Simulation summary

[ωB97X-D3(BJ)] transition state of the gas-phase protolysis Pt(CH3)2CpI + HI → Pt(CH3)CpI2 + CH4, elementary reaction 1 of 2 in the spin-singlet route: r(H–C) for the bond made in the reaction = 1.37 Å, H-C Mayer bond order (bond formed by the reaction) = 0.40
[r2SCAN+rVV10//rev-vdW-DF2] the reaction CH3C(O)CHC(CH2)O* → CH3C(O)CHCCH2* + O* on Si-terminated PtSi(011) (axes b < a < c) precovered with 15.8 Si per nm², 1.58 nm² cell (remark: not checked against measurements; the surface itself rearranges; the layer rearranges into a higher form than its reference, and a lower one may exist; the search may have missed a lower arrangement of the layer): reaction energy with each species adsorbed separately = -0.91 eV
[r2SCAN+rVV10] initially clean (010) facet of α-phase MoO3 with HCl adsorbed to a surface density of 10.8 × 10¹⁴ molecules/cm², lateral cell area of 1.29 nm² (remark: a rebuilt layer, which a real surface needn't reach; the slab may be too thin): mean atoms-in-molecules (AIM) charge by Bader partitioning for added H with O coordination number 1 = 0.64 e, ⟨d(H–O)⟩ for added H bonded to 1 O = 0.996 Å
[r2SCAN meta-GGA] alpha-Al2O3, nearest-neighbor C_O–F_O pair, net charge -3 e (remark: leaves out electrons in basins with no nucleus): Bader effective charge of an individual Al atom at a distance of 3.6 Å from the defect center = 2.47 e
[r2SCAN+rVV10//rev-vdW-DF2] Ta(CH3)3Cl2(ads) → Ta(CH3)3Cl(ads) + Cl(ads) on TaSi2(10-12) (Si termination, Ta precoverage 17.7 nm⁻²), simulation cell of 1.53 nm² in the surface plane (remark: the same calculation in rev-vdW-DF2 missed its lab check on clean surfaces' barriers; the layer has a lower arrangement that the search missed; the barrier may be far too high, as the path may not begin at the reactant's lowest pose; the surface itself rearranges): energy of the activated complex relative to the reactant in the gas phase = -5.47 eV, ΔΔE_TS (covered − clean, each vs. gas phase) = -4.44 eV
[r2SCAN meta-GGA] amorphous In-Ga-Zn-O (In:Ga:Zn = 2:1:3), Zn atom (bonded to 4 O at 1.90 to 2.02 Å) (the lower in coupling of 2 such), sample 3, generated by quenching, no defect introduced (remark: such values missed their lab check; a learned potential made the glass): electric quadrupole interaction constant C_Q(⁶⁷Zn) = -19.4 MHz, quadrupolar asymmetry parameter η_Q = 0.81
[r2SCAN meta-GGA] zinc-blende InP [F-43m], Pt on In's site, in its lowest form at each charge (remark: the spin is unsure): relaxation volume in charge state +1 with the Fermi level at the valence band maximum = -13.0 Å3, relaxation volume (charge state +1, electron reservoir at the CBM) = 0.7 Å3, lower bound over defect orientations of the formation energy change per unit tensile biaxial strain in the (001) plane, charge +1, Fermi level at VBM = -12 meV/%, (dE_f/dε_∥)_max over orientations, (001) biaxial strain, tension positive, q = +1, E_F = E_VBM = 82 meV/%, strain derivative of the defect formation energy for uniaxial stress along [110] (tensile strain positive), charge state +1, E_F at the VBM, minimum over defect orientations = -6 meV/%, maximum strain derivative of the defect formation energy over orientations, uniaxial tension along [110], charge state +1, Fermi level at the VBM = 40 meV/%
[RPBE//rev-vdW-DF2] CH3CH2OH* → CH3CH2O* + H* on Rh(111) with 2.5 Me-amd per nm², 1.57 nm² cell, Me-amd: N,N'-dimethylacetamidinate (remark: not checked against measurements): reaction energy with each species adsorbed separately = 0.28 eV
[RPBE + transition-state theory with a kT/h prefactor] As DB with one Al, one Ga and one In back bond near the Al2O3/As-terminated In0.5Ga0.5As(001) interface, 1.0 Å into the In0.5Ga0.5As from interface 2, the lower As-terminated (001) face of In0.5Ga0.5As against Al2O3, total charge 0, reaction: As-H → bare As + H on a nearby anion (remark: one path at one site in one model; may include a change elsewhere in the stack; more than one step, with one saddle converged; not checked against measurements): common logarithm of the forward rate coefficient in s⁻¹, with zero-point correction, at 125 °C = 0.9, common logarithm of the forward rate coefficient in s⁻¹, with zero-point correction, at 400 °C = 6.0, zero-point-corrected log10 of the reverse reaction rate in s⁻¹ at 125 °C = 8.2, zero-point-corrected log10 of the reverse reaction rate in s⁻¹ at 400 °C = 10.3
[r2SCAN+rVV10] α-cristobalite SiO2 (101) with a trimethylsiloxy grafting density of 2.4 nm⁻² and a surface OH density of 2.4 nm⁻², C atom (in a molecule with no bond to the surface; bonded to 2 H and 2 C) of intact adsorbed Si(nPr)(OMe)3, coverage 0.61 × 10¹⁴ cm⁻² (remark: one of several forms of this termination): C–H bond length = 1.10 Å, minimum C–C bond length = 1.52 Å, longest C–C bond = 1.53 Å, vertical distance above the highest heavy atom of the adsorbate-free surface = 1.7 Å
[ωB97M-V/SMD//B3LYP-D4] transition state 1 in the aqueous-phase Ga–As scission of the GaAs model cluster Ga(OH)2(H2O)-AsH2 by HF, no further explicit waters, etchant at 1 mol/L, a path on which the metal first binds the new group; at this point: Ga-F forms, Ga-O breaks and H transfer: Wiberg bond order between the central Ga and the leaving As = 0.98, IAO-derived charge of the gallium center = 1.07 e, net atomic charge of the leaving As from IAO population analysis = -0.10 e, Ga-F WBO (bond being formed) = 0.16
[rev-vdW-DF2] clean aluminum (111) surface, ordered monolayer of the phosphonic acid C6H6F9O3P (R-PO(OH)2 → RPO3H* + ½ H2, R = 1H,1H,2H,2H-perfluorohexyl), molecular coverage 3.63 nm⁻², 1 per periodic cell (remark: this kind of calculation missed its lab check; such changes were mostly too negative; a thicker slab binds a little more weakly): change in work function after coating (Δφ) = -0.05 eV
[r2SCAN meta-GGA] a-InGaO (In:Ga = 1:1), In atom (bonded to 5 O and 1 H; to 6 O without the defect; 2.24 Å from the defect) at an O vacancy holding one H (charge -1; as H on metal; the missing O was bonded to 2 In and 1 Ga; nearest metals Ga at 1.9 Å, In at 2.3 Å, In at 2.5 Å, In at 3.6 Å and Ga at 3.7 Å) (remark: not checked against measurements; a learned potential made the glass; it may ionize in a larger cell; metals trap two of the electrons, and in HSE06 such forms are almost never as stable as charge +1; without the cell's charged background, about 0.2 eV higher per unit of positive charge; with the core hole its sign may differ): initial-state In 1s core-level binding energy shift relative to the In average in the defect-free film = 0.56 eV, initial-state In 1s core-level shift (CLS) from the same atom's binding energy in the pristine structure = 0.40 eV
[HSE06 hybrid DFT] ZnGaInO4 [No. 10], nearest-neighbor N_O–Zn_Ga pair, ordered cations, at the O site with nearest neighbours 2 Ga + 2 Zn (d_avg = 2.03 Å), spin moment 1 μB in the -1 charge state and 0 μB in the -2 charge state (remark: the pair isn't bound at some charges): generalized coordinate change ΔQ, charge states -1/-2 = 4.83 amu^½ Å, largest shift in atomic position between the relaxed -1 and -2 charge states = 0.37 Å
[r2SCAN with HSE06 band edges] Al7BN8 [No. 8], point defect Re_B, alloy with an ordered atomic arrangement (remark: such peaks were too low in GaN): PL peak position for radiative electron capture by the +2 charge state = 2.11 eV
[rev-vdW-DF2//r2SCAN+rVV10] m-HfO2(-111) fluorinated to 18.3 F per nm², reaction Hf(CH3COO)* + 3 F* → Hf vacancy + HfF3(CH3COO)(g) at a top Hf atom (originally bonded to 6 F; already out on the surface, 6.3 Å from its lattice site), rebuilt surface structure, A_cell = 1.31 nm² (remark: not checked against measurements; the surface has many rebuilt forms, and lower ones may exist; the surface is metastable, as it has a lower form): energy required for desorption of the etch product = 2.55 eV
[harmonic transition-state theory on RPBE//rev-vdW-DF2] elementary step RuCl(CO)3* + * → RuCl(CO)2* + CO* on Ru(0001) (remark: a ligand is bound by another atom than usual; an earlier saddle may be higher): log10(k_1/s⁻¹), forward step, T = 200 °C = 11.3, log10(k_1/s⁻¹), forward step, T = 300 °C = 11.8, log10(k_1/s⁻¹), forward step, T = 400 °C = 12.2
[DFT (PBEsol)] W [No. 223], A15 structure, (001)[110] shear, all other stress components relaxed (remark: the same calculation in r2SCAN missed its lab check; in r2SCAN an instability sets in before the peak): ideal shear strength (ISS) taken as the first peak in true stress = 23.2 GPa
[PBEsol ΔSCF on r2SCAN geometries] ZnSe, nearest-neighbor Va_Se–Va_Zn pair, charge 0, atom: Zn with 3 Se at 2.37 to 2.39 Å, 3.0 Å from the defect (remark: such values missed their lab check, which had only other elements): Zn 2p core-level binding energy shift from the defect-free crystal = 0.60 eV
[rev-vdW-DF2] reaction Ta(NH2)Cp2* → Ta(NH2)(Cp)* + (Cp)* on N-terminated ε-TaN(10-11): r(Ta···C) of the scissile bond in the transition structure = 2.66 Å, magnitude of the imaginary vibrational wavenumber at the saddle point, slab kept rigid = 88 cm-1, Q_ads^TS (Bader, net) = -0.65 e, zero-point vibrational energy correction to the forward reaction barrier = -0.04 eV
[rev-vdW-DF2] CH3N(CH3)CH2C(CH3)O adsorbed on Al-terminated NiAl(100): shortest interfacial C–Al bond, adsorbate C to surface Al = 2.06 Å, shortest interfacial O–Al bond, adsorbate O to surface Al = 1.79 Å, shortest interfacial N–Al bond, adsorbate N to surface Al = 2.14 Å, d(C–C) in the adsorbate = 1.53 Å, internal C-O bond length of the adsorbate = 1.45 Å, longest carbon-nitrogen bond length in the adsorbate = 1.51 Å
[r2SCAN meta-GGA] amorphous In-Ga-Zn-O (In:Ga:Zn = 5:1:3), Zn atom (bonded to 4 O; 3.59 Å from the defect) at an O vacancy with one H 3.0 Å away (charge -1; as H on metal; the missing O was bonded to 1 Ga and 2 Zn; the metals nearest to the vacant site are Ga at 1.6 Å, Zn at 1.7 Å, Zn at 2.0 Å, Zn at 3.0 Å and Zn at 3.2 Å) (remark: not checked against measurements; a learned potential made the glass; it may ionize in a larger cell; metals trap two of the electrons, and in HSE06 such forms are almost never as stable as charge +1; without the cell's charged background, about 0.2 eV higher per unit of positive charge; with the core hole its sign may differ): initial-state Zn 1s core-level binding energy shift relative to the Zn average in the defect-free film = -0.29 eV, initial-state Zn 1s core-level shift (CLS) from the same atom's binding energy in the pristine structure = -0.14 eV
[HSE06 hybrid DFT] HfO2 [No. 29], nearest-neighbor Al_Hf–N_O pair, charge +3, spin 1/2, on the O site with 3 Hf at a mean 2.10 Å, about C1 symmetry, nucleus: O with 1 N at 1.35 Å and 2 Hf at 2.21 to 2.29 Å, 1.35 Å from the atom with the most spin (remark: the electron may be partly the host's own): ¹⁷O Fermi contact term = -12.5 MHz, ¹⁷O anisotropic HFCC A_aniso (A∥ = A_iso + 2A_aniso) = -22.0 MHz, oxygen-17 quadrupole coupling constant (QCC) = -13.1 MHz, electric field gradient asymmetry parameter = 0.54, Voronoi spin population of the atom = 0.117 electrons, integrated s spin density inside the atomic PAW sphere = 0.002 electrons
[PBEsol on r2SCAN+rVV10 geometries] RuAl/Hf0.5Zr0.5O2/RuAl capacitor (polar Pca2_1 (001) film, (110) electrodes, short-circuited), monodomain ordered-alloy ferroelectric 8 cation layers thick, CsCl-type RuAl constrained to its in-plane lattice, abrupt interfaces, polarization with respect to Fm-3m fluorite (remark: the same calculation in r2SCAN+rVV10 missed its lab check; includes any change in the interface's bonding): change in electron Schottky barrier height on polarization reversal (P away from minus toward the electrode) = -0.05 eV